Relaxed structures from a DFT study of Ta on Hf's site next to Y on Hf's site in HfO2 (P21/c)

They can include metastable forms, forms that only their symmetry keeps from distorting, and reference structures, such as a clean host or a free molecule. Many lattices were held, and may come from another functional. Learned potentials proposed many of the starting structures, and made any amorphous part.

A supercell with the defect (46 Hf, 96 O, 1 Ta and 1 Y atoms, charge -1, net moment 1 μB), relaxed in HSE06:
144
Lattice="-4.2489 10.3633 -5.2169 4.2489 10.3633 5.2169 11.0918 -5.1816 -5.2374" pbc="T T T"
Ta 7.714 5.422 -8.919
O 6.062 6.527 -7.953
O 6.651 3.848 -7.735
O 6.646 9.035 -7.732
O 8.294 6.032 -7.108
O 8.458 0.834 -7.031
O 3.344 6.039 -7.021
O 8.479 11.237 -7.042
Hf 5.088 4.973 -6.766
Hf 5.077 10.154 -6.758
Hf 7.304 2.365 -6.304
Hf 2.186 7.559 -6.307
Hf 7.269 7.574 -6.322
O -1.178 8.61 -6.068
O 9.03 8.619 -6.055
O 9.026 -1.737 -6.041
O 9 3.355 -6.003
O 3.91 3.458 -6.029
O 3.914 8.634 -6.036
O 0.626 11.621 -5.35
O 10.844 11.635 -5.355
O 10.87 -3.936 -5.335
O 5.72 1.246 -5.339
O 10.855 1.238 -5.345
O 0.629 6.436 -5.335
O 5.727 6.444 -5.331
O 10.916 6.516 -5.275
O 5.74 11.626 -5.344
O 6.214 3.928 -5.117
O 1.111 9.12 -5.141
O 6.209 9.119 -5.116
O 8.058 6.888 -4.453
O 8.023 1.702 -4.396
O 2.926 6.916 -4.415
O -2.183 12.067 -4.425
O 2.937 12.087 -4.429
O 8.053 12.093 -4.426
Hf 9.755 2.798 -4.156
Hf 9.777 7.981 -4.157
Hf 9.758 -2.378 -4.149
Hf 4.649 2.811 -4.147
Hf -0.475 8.013 -4.144
Hf 4.646 7.993 -4.142
Hf -0.459 13.174 -4.141
Hf 4.647 13.171 -4.144
Hf 9.782 13.195 -4.149
Hf 6.86 0.206 -3.704
Hf 11.987 0.217 -3.716
Hf 1.75 5.41 -3.694
Hf 6.874 5.4 -3.709
Hf 11.995 5.397 -3.709
Hf 1.757 10.576 -3.701
Hf 6.879 10.589 -3.705
Hf 11.988 10.584 -3.713
Hf 6.868 15.76 -3.696
O -1.707 9.471 -3.532
O 8.585 -0.874 -3.423
O 3.476 4.322 -3.422
O 8.592 4.316 -3.427
O 3.497 9.514 -3.429
O 8.589 9.497 -3.436
O 3.476 14.677 -3.422
O 8.569 14.664 -3.414
O 0.263 11.771 -2.756
O 5.304 1.336 -2.733
O 10.42 1.329 -2.734
O 0.17 6.504 -2.72
O 5.305 6.519 -2.729
O 10.415 6.51 -2.721
O 5.31 11.703 -2.731
O 10.416 11.699 -2.745
O 5.298 16.882 -2.732
O 0.736 8.984 -2.568
O 5.784 -1.342 -2.517
O 0.675 3.847 -2.497
O 5.782 3.85 -2.506
O 10.894 3.849 -2.489
O 5.791 9.028 -2.505
O 10.894 9.018 -2.518
O 0.675 14.243 -2.491
O 5.777 14.211 -2.501
O 2.504 0.864 -1.814
O 7.602 0.857 -1.807
O 2.495 6.056 -1.813
O 7.613 6.055 -1.825
O 12.737 6.052 -1.822
O 2.508 11.229 -1.805
O 7.612 11.231 -1.815
O 2.501 16.411 -1.82
Hf 4.221 -0.218 -1.538
Hf -0.898 4.962 -1.526
Hf 4.212 4.97 -1.537
Hf 9.334 4.965 -1.538
Hf 4.22 10.149 -1.534
Hf 9.334 10.146 -1.549
Y -0.906 10.181 -1.524
Hf -0.895 15.332 -1.522
Hf 4.221 15.337 -1.531
Hf 1.331 2.371 -1.086
Hf 6.437 2.373 -1.093
Hf 11.557 2.379 -1.094
Hf 1.311 7.57 -1.091
Hf 6.439 7.557 -1.095
Hf 11.551 7.55 -1.1
Hf 1.344 12.749 -1.081
Hf 6.444 12.744 -1.09
Hf 1.331 17.921 -1.087
O 3.044 3.457 -0.815
O 8.156 3.461 -0.817
O 13.273 3.474 -0.811
O 3.051 8.639 -0.813
O 8.16 8.639 -0.823
O 3.056 13.833 -0.802
O 4.877 6.435 -0.122
O 9.978 6.435 -0.123
O 4.883 11.618 -0.119
O 0.241 3.916 0.115
O 5.35 3.925 0.106
O 10.461 3.927 0.109
O 5.356 9.106 0.105
O 10.467 9.102 0.09
O 0.239 14.316 0.111
O 5.361 14.292 0.109
O 0.268 19.473 0.099
O 0.286 9.062 0.175
O 2.084 6.885 0.794
O 7.18 6.907 0.792
O 12.281 6.901 0.785
O 2.121 12.063 0.799
O 7.177 12.094 0.8
O 2.076 17.237 0.783
Hf 3.784 7.987 1.075
Hf 8.899 7.987 1.066
Hf 3.797 13.172 1.084
Hf 6.005 5.398 1.522
Hf 6.011 10.578 1.518
O 2.609 4.305 1.806
O 2.624 9.487 1.816
O 7.735 9.506 1.778
O 2.61 14.663 1.807
O 4.44 6.524 2.491
O 4.448 11.699 2.503
O 4.931 9.032 2.714
Hf 3.365 10.144 3.696
